Calculated properties

According to RPBE//r²SCAN+rVV10, the etch step (*Ge)(*GeF)2GeF + F(g) → (*GeF)2GeF2 + *Ge• (F• breaking the Ge-Ge back bond) on Ge(110) with one F on each top Ge atom (1.36 nm² slab cell) (remark: not checked against measurements) has a reaction energy from the separated reactants to the product of -2.87 eV.
At the r²SCAN on HSE06 geometries level, a Mg–Y defect pair (Mg_Al–Y_Al) in w-aluminum nitride (charge 0, spin 1/2, about Cs symmetry, nucleus: Mg with 4 N at 1.98 to 2.12 Å, part of the defect, 2.12 Å from the atom with the most spin) shows an e²qQ/h for ²⁵Mg of 14.9 MHz and a ∫(ρ↑ − ρ↓) dV over the atom's Voronoi cell of 0.001 electrons.
At the optB88-vdW on rev-vdW-DF2 geometries level, an ordered monolayer of the phosphonic acid C11H26NO3P (R-PO(OH)2 → RPO3H* + ½ H2, R = 11-aminoundecyl) on bare Mo(110) (4.77 molecules per nm², 1 per cell) (remark: this kind of calculation missed its lab check; such changes were mostly too negative; noisy by about 0.05 eV; its size may be too small, as electrons can leak through the layer) shows a work function shift relative to the uncoated surface of -3.28 eV.
At the HSE06 on r²SCAN geometries level, a Ga atom (bonded to 4 O; 3.35 Å from the defect) at an O vacancy (charge 0; the missing O was bonded to 3 Ga; nearest metals Ga at 1.4 Å, Ga at 1.5 Å, Ga at 2.8 Å, Ga at 3.2 Å and Ga at 3.3 Å) in amorphous Ga2O3 (a-Ga2O3) (remark: such values missed their lab check; a learned potential made the glass) shows a quadrupole interaction constant C_Q of the ⁷¹Ga nucleus of 16.9 MHz.
At the r²SCAN+rVV10//rev-vdW-DF2 level, the Langmuir–Hinshelwood step NH3* + F* → NH2* + HF* on Si-terminated ZrSi2(021) (axes c < a < b) (remark: not checked against measurements) shows a ΔE of reaction with adsorbates at infinite separation of 0.54 eV.
At the r²SCAN level, an In atom (with a share of the trapped electrons; neighbours O at 2.14, 2.21, 2.33 and 2.36 Å; nearest metal Ga at 2.86 Å; 1.87 Å from the defect) at an O vacancy holding one H (charge -1; as H on metal; the missing O was bonded to 2 In and 1 Ga; nearest metals In at 1.9 Å, Ga at 1.9 Å, In at 2.4 Å, Zn at 2.6 Å and Zn at 3.3 Å) in amorphous In-Ga-Zn oxide (In:Ga:Zn = 2:1:3) (remark: a learned potential made the glass; it may ionize in a larger cell; metals trap two of the electrons, and in HSE06 such forms are almost never as stable as charge +1) shows a defect-induced increase in the s-electron population of the atom's sphere of 0.15.
At the ωB97M-V//ωB97X-D3(BJ) level, the pre-reaction complex of the gas-phase protolysis Ga(CH3)3 + CH3SH → Ga(CH3S)(CH3)2 + CH4 (spin-zero state) (remark: not checked against measurements) shows a 298 K enthalpy referenced to the isolated reactants of -42.4 kJ mol⁻¹.
At the HSE06 on r²SCAN geometries level, an extra Hf atom in amorphous Si3N4 (charge 0, mean over cells' lowest sites) (remark: not checked against measurements; a learned potential made the glass; the guest binds to a flaw of the glass in some cells) shows a solution energy relative to a free Hf atom of -6.77 eV.
According to r²SCAN with semicore states, an O atom (bonded to 3 In and 1 Zn at 2.02 to 2.31 Å) in amorphous In-Ga-Zn oxide (In:Ga:Zn = 2:1:2) (defect-free, quenched sample 6) (remark: such values missed their lab check; a learned potential made the glass) has a ¹⁷O quadrupolar coupling constant C_Q of -2.43 MHz.
At the rev-vdW-DF2 level, SiH4 adsorbed on Co/Si-terminated CoSi(100) precovered with 13.7 Si per nm² (1.17 nm² cell) shows a net adsorbate charge (Bader partitioning of the electron density) of -0.04 e, an adsorption-induced work function shift Δφ of 0.00 eV and a highest harmonic wavenumber of the adsorbate of 2167 cm-1.
According to binary-encounter-Bethe (BEB) theory on G0W0 levels//ωB97X-D3(BJ), gaseous GaCl2(NEt2) (name: dichloro(diethylamido)gallium) (remark: not checked against measurements) has a rate coefficient for ionization by electron impact (Maxwell–Boltzmann distribution, k_BT_e = 2 eV) of 4.7e-16 m³/s, a rate coefficient for ionization by electron impact (Maxwell–Boltzmann distribution, k_BT_e = 3 eV) of 4.1e-15 m³/s, a rate coefficient for ionization by electron impact (Maxwell–Boltzmann distribution, k_BT_e = 5 eV) of 2.9e-14 m³/s and a rate coefficient for ionization by electron impact (Maxwell–Boltzmann distribution, k_BT_e = 10 eV) of 1.6e-13 m³/s.
At the r²SCAN+rVV10 on rescaled rev-vdW-DF2 geometries level, outward transport of fluorine atoms at the PtSi (011) facet terminated by silicon (b < a < c setting, least strongly bound F of an adlayer of 10.1 nm⁻² (8/cell), others kept on the surface, most stable subsurface site (≤ 2.37 Å deep) → most stable surface site) (remark: not checked against measurements; the layer reconstructs the surface, and other reconstructions may be lower; metastable, as a structure with a displaced host atom lies lower; a lower minimum on the inner side makes the barrier from there higher; the saddle leads to a state with a displaced host atom; the saddle leads to a state with another adatom moved; not the effective barrier, as the route passes a lower minimum that would trap the atom) shows an ETS − EIS without zero-point energy of 0.23 eV.